crystal & symmetry & case & method & remark & result \\
\hline
hafnon (HfSiO$_4$) & - & Mo$_{i}$, in the energetically most favorable arrangement on its migration route & HSE06 hybrid DFT & the supercell may bias an open shell's anisotropy; not checked against measurements & P$_{min}$ (q = +2, E$_F$ at VBM), lowest principal value of the elastic dipole tensor P$_{ij}$ (P > 0 for expansion) 12.4 eV; middle eigenvalue of the elastic dipole tensor, charge state +2, E$_F$ at the valence band maximum (positive for lattice expansion) 12.9 eV; largest elastic dipole eigenvalue at charge +2, Fermi energy at the valence-band maximum (positive if the lattice expands) 26.1 eV \\
HfZrO$_4$ (hafnium zirconium oxide) & No. 7 & Ga$_{Hf}$–Ta$_{Hf}$ complex, atomically ordered alloy, global-minimum geometry for each charge state q & HSE06 hybrid DFT & not checked against measurements & algebraically smallest eigenvalue of P$_{ij}$, the elastic dipole tensor, in the 0 charge state (positive if the crystal expands) -9.5 eV; median of the three elastic dipole tensor eigenvalues for the defect with charge 0 (positive when the crystal tends to expand) -8.5 eV; largest principal value of the elastic dipole tensor in charge state 0 (positive for lattice expansion) 0.3 eV \\
baddeleyite (ZrO$_2$) & - & F$_{O}$–Nb$_{Zr}$ complex, lowest-energy structure taken separately for each charge & HSE06 hybrid DFT & the supercell may bias an open shell's anisotropy; not checked against measurements & algebraically smallest eigenvalue of P$_{ij}$, the elastic dipole tensor, in the 0 charge state (positive if the crystal expands) -1.4 eV; median of the three elastic dipole tensor eigenvalues for the defect with charge 0 (positive when the crystal tends to expand) 0.8 eV; largest principal value of the elastic dipole tensor in charge state 0 (positive for lattice expansion) 3.4 eV \\
α-Al$_2$O$_3$ & No. 167 & Y$_{Al}$–Zn$_{Al}$ complex, lowest-energy structure taken separately for each charge & HSEsol & not checked against measurements & P$_{min}$ (q = -1, E$_F$ at VBM), lowest principal value of the elastic dipole tensor P$_{ij}$ (P > 0 for expansion) 19.4 eV; middle eigenvalue of the elastic dipole tensor, charge state -1, E$_F$ at the valence band maximum (positive for lattice expansion) 34.9 eV; largest elastic dipole eigenvalue at charge -1, Fermi energy at the valence-band maximum (positive if the lattice expands) 39.1 eV \\
bixbyite Sc$_2$O$_3$ & - & Al$_{Sc}$–V$_{O}$ complex, lowest-energy structure taken separately for each charge & r2SCAN meta-GGA & not checked against measurements & P$_{min}$ (q = +2, E$_F$ at VBM), lowest principal value of the elastic dipole tensor P$_{ij}$ (P > 0 for expansion) -10.4 eV; middle eigenvalue of the elastic dipole tensor, charge state +2, E$_F$ at the valence band maximum (positive for lattice expansion) -6.2 eV; largest elastic dipole eigenvalue at charge +2, Fermi energy at the valence-band maximum (positive if the lattice expands) -0.3 eV \\
rutile SnO2 & P42/mnm & Re on Sn's site, in its lowest form at each charge & DD-r2SCAN & the supercell may bias an open shell's anisotropy; not checked against measurements & algebraically smallest eigenvalue of P$_{ij}$, the elastic dipole tensor, in the 0 charge state (positive if the crystal expands) -2.5 eV; median of the three elastic dipole tensor eigenvalues for the defect with charge 0 (positive when the crystal tends to expand) -2.3 eV; largest principal value of the elastic dipole tensor in charge state 0 (positive for lattice expansion) -1.5 eV \\
GaN (gallium nitride) & - & Ca$_{Ga}$–Mg$_{Ga}$ complex, lowest-energy structure taken separately for each charge & HSE06 hybrid DFT & not checked against measurements & P$_{min}$ (q = -1, E$_F$ at VBM), lowest principal value of the elastic dipole tensor P$_{ij}$ (P > 0 for expansion) 14.4 eV; middle eigenvalue of the elastic dipole tensor, charge state -1, E$_F$ at the valence band maximum (positive for lattice expansion) 18.7 eV; largest elastic dipole eigenvalue at charge -1, Fermi energy at the valence-band maximum (positive if the lattice expands) 18.7 eV \\
4H-SiC & - & Al$_{Si}$–O$_{C}$ complex, lowest-energy structure taken separately for each charge & DD-r2SCAN & not checked against measurements & P$_{min}$ (q = -1, E$_F$ at VBM), lowest principal value of the elastic dipole tensor P$_{ij}$ (P > 0 for expansion) -0.7 eV; middle eigenvalue of the elastic dipole tensor, charge state -1, E$_F$ at the valence band maximum (positive for lattice expansion) 5.4 eV; largest elastic dipole eigenvalue at charge -1, Fermi energy at the valence-band maximum (positive if the lattice expands) 20.5 eV \\
baddeleyite-type HfO$_2$ & - & In$_{Hf}$–Cu$_{i}$ complex, lowest-energy structure taken separately for each charge & HSE06 hybrid DFT & not checked against measurements & algebraically smallest eigenvalue of P$_{ij}$, the elastic dipole tensor, in the 0 charge state (positive if the crystal expands) 8.6 eV; median of the three elastic dipole tensor eigenvalues for the defect with charge 0 (positive when the crystal tends to expand) 9.7 eV; largest principal value of the elastic dipole tensor in charge state 0 (positive for lattice expansion) 14.5 eV \\
wurtzite AlN & P63mc & Sc on Al's site next to a vacancy of N, in its lowest form at each charge & DD-r2SCAN & not checked against measurements & P$_{min}$ (q = -1, E$_F$ at VBM), lowest principal value of the elastic dipole tensor P$_{ij}$ (P > 0 for expansion) 1.2 eV; middle eigenvalue of the elastic dipole tensor, charge state -1, E$_F$ at the valence band maximum (positive for lattice expansion) 10.7 eV; largest elastic dipole eigenvalue at charge -1, Fermi energy at the valence-band maximum (positive if the lattice expands) 15.2 eV \\
zinc-blende GaAs & F-43m & N on As's site next to Si on Ga's site, in its lowest form at each charge & r2SCAN meta-GGA & - & P$_{min}$ (q = -1, E$_F$ at VBM), lowest principal value of the elastic dipole tensor P$_{ij}$ (P > 0 for expansion) -19.4 eV; middle eigenvalue of the elastic dipole tensor, charge state -1, E$_F$ at the valence band maximum (positive for lattice expansion) -15.0 eV; largest elastic dipole eigenvalue at charge -1, Fermi energy at the valence-band maximum (positive if the lattice expands) 1.6 eV \\
bixbyite In$_2$O$_3$ & No. 206 & C$_{O}$–Ti$_{In}$ complex, lowest-energy structure taken separately for each charge & DD-r2SCAN & the supercell may bias an open shell's anisotropy; not checked against measurements & P$_{min}$ (q = +2, E$_F$ at VBM), lowest principal value of the elastic dipole tensor P$_{ij}$ (P > 0 for expansion) -3.3 eV; middle eigenvalue of the elastic dipole tensor, charge state +2, E$_F$ at the valence band maximum (positive for lattice expansion) -0.7 eV; largest elastic dipole eigenvalue at charge +2, Fermi energy at the valence-band maximum (positive if the lattice expands) 4.9 eV \\
fluorite CaF$_2$ & - & Na$_{Ca}$–V$_{Ca}$ complex, in the energetically most favorable arrangement on its migration route & r2SCAN meta-GGA & the pair may not be bound; not checked against measurements & P$_{min}$ (q = -3, E$_F$ at VBM), lowest principal value of the elastic dipole tensor P$_{ij}$ (P > 0 for expansion) 13.3 eV; middle eigenvalue of the elastic dipole tensor, charge state -3, E$_F$ at the valence band maximum (positive for lattice expansion) 13.4 eV; largest elastic dipole eigenvalue at charge -3, Fermi energy at the valence-band maximum (positive if the lattice expands) 13.4 eV \\
Si & - & Au$_{Si}$–S$_{Si}$ complex, lowest-energy structure taken separately for each charge & DD-r2SCAN & - & P$_{min}$ (q = -1, E$_F$ at VBM), lowest principal value of the elastic dipole tensor P$_{ij}$ (P > 0 for expansion) 0.6 eV; middle eigenvalue of the elastic dipole tensor, charge state -1, E$_F$ at the valence band maximum (positive for lattice expansion) 1.5 eV; largest elastic dipole eigenvalue at charge -1, Fermi energy at the valence-band maximum (positive if the lattice expands) 1.5 eV \\
zircon (ZrSiO$_4$) & - & Al$_{Si}$–V$_{O}$ complex, lowest-energy structure taken separately for each charge & r2SCAN meta-GGA & the supercell may bias an open shell's anisotropy; not checked against measurements & P$_{min}$ (q = +2, E$_F$ at VBM), lowest principal value of the elastic dipole tensor P$_{ij}$ (P > 0 for expansion) 2.4 eV; middle eigenvalue of the elastic dipole tensor, charge state +2, E$_F$ at the valence band maximum (positive for lattice expansion) 4.4 eV; largest elastic dipole eigenvalue at charge +2, Fermi energy at the valence-band maximum (positive if the lattice expands) 16.4 eV \\
hexagonal La$_2$O$_3$ & No. 164 & Al$_{La}$–Si$_{La}$ complex, lowest-energy structure taken separately for each charge & HSE06 hybrid DFT & depends on the cell's size; not checked against measurements & P$_{min}$ (q = -1, E$_F$ at VBM), lowest principal value of the elastic dipole tensor P$_{ij}$ (P > 0 for expansion) -6.6 eV; middle eigenvalue of the elastic dipole tensor, charge state -1, E$_F$ at the valence band maximum (positive for lattice expansion) 2.4 eV; largest elastic dipole eigenvalue at charge -1, Fermi energy at the valence-band maximum (positive if the lattice expands) 9.0 eV \\
InP (indium phosphide) & - & Mg$_{In}$–Si$_{In}$ complex, lowest-energy structure taken separately for each charge & HSE06 hybrid DFT & - & algebraically smallest eigenvalue of P$_{ij}$, the elastic dipole tensor, in the 0 charge state (positive if the crystal expands) -9.0 eV; median of the three elastic dipole tensor eigenvalues for the defect with charge 0 (positive when the crystal tends to expand) -8.7 eV; largest principal value of the elastic dipole tensor in charge state 0 (positive for lattice expansion) -8.1 eV \\
θ-TaN & P-6m2 & Ni on Ta's site next to a vacancy of Ta, in the lowest form on its migration path & DFT (PBEsol) & a rival form or path lies close; not checked against measurements & P$_{min}$, lowest principal value of the elastic dipole tensor P$_{ij}$ (P > 0 for expansion) -17.6 eV; intermediate eigenvalue of the elastic dipole tensor (positive for lattice expansion) -6.3 eV; maximum eigenvalue of the elastic dipole tensor P$_{ij}$ (positive = expansive) -6.3 eV \\
rhombohedral AlLaO$_3$ & No. 167 & vanadium on the aluminum site, lowest-energy structure taken separately for each charge & DD-r2SCAN & rough, as the host's stress is far from linear; the supercell may bias an open shell's anisotropy; not checked against measurements & algebraically smallest eigenvalue of P$_{ij}$, the elastic dipole tensor, in the 0 charge state (positive if the crystal expands) 7.1 eV; median of the three elastic dipole tensor eigenvalues for the defect with charge 0 (positive when the crystal tends to expand) 9.3 eV; largest principal value of the elastic dipole tensor in charge state 0 (positive for lattice expansion) 9.3 eV \\
CdTe (cadmium telluride) & - & F$_{Te}$–V$_{Cd}$ complex, lowest-energy structure taken separately for each charge & r2SCAN meta-GGA & not checked against measurements & P$_{min}$ (q = +1, E$_F$ at VBM), lowest principal value of the elastic dipole tensor P$_{ij}$ (P > 0 for expansion) -7.3 eV; middle eigenvalue of the elastic dipole tensor, charge state +1, E$_F$ at the valence band maximum (positive for lattice expansion) 0.1 eV; largest elastic dipole eigenvalue at charge +1, Fermi energy at the valence-band maximum (positive if the lattice expands) 1.8 eV \\
c-BN & - & Ni$_{i}$, in the energetically most favorable arrangement on its migration route & DFT (PBEsol) & not checked against measurements & algebraically smallest eigenvalue of P$_{ij}$, the elastic dipole tensor, in the 0 charge state (positive if the crystal expands) 23.6 eV; median of the three elastic dipole tensor eigenvalues for the defect with charge 0 (positive when the crystal tends to expand) 42.2 eV; largest principal value of the elastic dipole tensor in charge state 0 (positive for lattice expansion) 42.2 eV \\
alpha-quartz SiO$_2$ & No. 154 & Mg$_{Si}$–Mg$_{Si}$ complex, lowest-energy structure taken separately for each charge & DD-r2SCAN & depends on the cell's size; not checked against measurements & algebraically smallest eigenvalue of P$_{ij}$, the elastic dipole tensor, in the 0 charge state (positive if the crystal expands) -3.0 eV; median of the three elastic dipole tensor eigenvalues for the defect with charge 0 (positive when the crystal tends to expand) 4.9 eV; largest principal value of the elastic dipole tensor in charge state 0 (positive for lattice expansion) 12.7 eV \\
ZnO (zinc oxide) & - & Na$_{Zn}$–Li$_{i}$ complex, lowest-energy structure taken separately for each charge & HSE06 hybrid DFT & not checked against measurements & algebraically smallest eigenvalue of P$_{ij}$, the elastic dipole tensor, in the 0 charge state (positive if the crystal expands) 8.1 eV; median of the three elastic dipole tensor eigenvalues for the defect with charge 0 (positive when the crystal tends to expand) 8.1 eV; largest principal value of the elastic dipole tensor in charge state 0 (positive for lattice expansion) 8.6 eV \\
cubic Y$_2$O$_3$ & No. 206 & Zr$_{Y}$–V$_{Y}$ complex, lowest-energy structure taken separately for each charge & HSE06 hybrid DFT & not checked against measurements & P$_{min}$ (q = -2, E$_F$ at VBM), lowest principal value of the elastic dipole tensor P$_{ij}$ (P > 0 for expansion) -1.9 eV; middle eigenvalue of the elastic dipole tensor, charge state -2, E$_F$ at the valence band maximum (positive for lattice expansion) 1.7 eV; largest elastic dipole eigenvalue at charge -2, Fermi energy at the valence-band maximum (positive if the lattice expands) 10.0 eV \\
MgO & Fm-3m & Sc on Mg's site next to a vacancy of Mg, in its lowest form at each charge & DD-r2SCAN & the supercell may bias an open shell's anisotropy; not checked against measurements & P$_{min}$ (q = +1, E$_F$ at VBM), lowest principal value of the elastic dipole tensor P$_{ij}$ (P > 0 for expansion) 5.4 eV; middle eigenvalue of the elastic dipole tensor, charge state +1, E$_F$ at the valence band maximum (positive for lattice expansion) 7.6 eV; largest elastic dipole eigenvalue at charge +1, Fermi energy at the valence-band maximum (positive if the lattice expands) 8.5 eV \\
α-quartz GeO$_2$ & No. 152 & S$_{O}$, lowest-energy structure taken separately for each charge & DD-r2SCAN & not checked against measurements & algebraically smallest eigenvalue of P$_{ij}$, the elastic dipole tensor, in the 0 charge state (positive if the crystal expands) 2.2 eV; median of the three elastic dipole tensor eigenvalues for the defect with charge 0 (positive when the crystal tends to expand) 3.6 eV; largest principal value of the elastic dipole tensor in charge state 0 (positive for lattice expansion) 8.0 eV \\
CuAu-I ordered GaInAs$_2$ & - & Te$_{As}$–Zn$_{Ga}$ complex, atomically ordered alloy, global-minimum geometry for each charge state q & HSE06 hybrid DFT & not checked against measurements & algebraically smallest eigenvalue of P$_{ij}$, the elastic dipole tensor, in the 0 charge state (positive if the crystal expands) 4.4 eV; median of the three elastic dipole tensor eigenvalues for the defect with charge 0 (positive when the crystal tends to expand) 4.5 eV; largest principal value of the elastic dipole tensor in charge state 0 (positive for lattice expansion) 5.7 eV \\
ZnSe (zinc selenide) & - & V$_{Zn}$, lowest-energy structure taken separately for each charge & HSEsol & not checked against measurements & P$_{min}$ (q = -1, E$_F$ at VBM), lowest principal value of the elastic dipole tensor P$_{ij}$ (P > 0 for expansion) -8.8 eV; middle eigenvalue of the elastic dipole tensor, charge state -1, E$_F$ at the valence band maximum (positive for lattice expansion) -4.0 eV; largest elastic dipole eigenvalue at charge -1, Fermi energy at the valence-band maximum (positive if the lattice expands) -4.0 eV \\
cubic diamond (C) & - & Be$_{C}$–H$_{i}$ complex, lowest-energy structure taken separately for each charge & DD-r2SCAN & - & algebraically smallest eigenvalue of P$_{ij}$, the elastic dipole tensor, in the 0 charge state (positive if the crystal expands) 9.2 eV; median of the three elastic dipole tensor eigenvalues for the defect with charge 0 (positive when the crystal tends to expand) 22.0 eV; largest principal value of the elastic dipole tensor in charge state 0 (positive for lattice expansion) 24.0 eV \\
AlAs (aluminum arsenide) & - & Be$_{Al}$–Te$_{As}$ complex, lowest-energy structure taken separately for each charge & HSE06 hybrid DFT & not checked against measurements & algebraically smallest eigenvalue of P$_{ij}$, the elastic dipole tensor, in the 0 charge state (positive if the crystal expands) -0.6 eV; median of the three elastic dipole tensor eigenvalues for the defect with charge 0 (positive when the crystal tends to expand) -0.6 eV; largest principal value of the elastic dipole tensor in charge state 0 (positive for lattice expansion) 0.0 eV \\
diamond-cubic Ge & Fd-3m & Al on Ge's site next to N on Ge's site, in its lowest form at each charge & DD-r2SCAN & - & algebraically smallest eigenvalue of P$_{ij}$, the elastic dipole tensor, in the 0 charge state (positive if the crystal expands) -12.6 eV; median of the three elastic dipole tensor eigenvalues for the defect with charge 0 (positive when the crystal tends to expand) -11.4 eV; largest principal value of the elastic dipole tensor in charge state 0 (positive for lattice expansion) -11.4 eV \\
β-Ga$_2$O$_3$ & - & C$_{O}$–Sn$_{Ga}$ complex, lowest-energy structure taken separately for each charge & HSE06 hybrid DFT & not checked against measurements & P$_{min}$ (q = +1, E$_F$ at VBM), lowest principal value of the elastic dipole tensor P$_{ij}$ (P > 0 for expansion) -0.1 eV; middle eigenvalue of the elastic dipole tensor, charge state +1, E$_F$ at the valence band maximum (positive for lattice expansion) 16.6 eV; largest elastic dipole eigenvalue at charge +1, Fermi energy at the valence-band maximum (positive if the lattice expands) 17.9 eV \\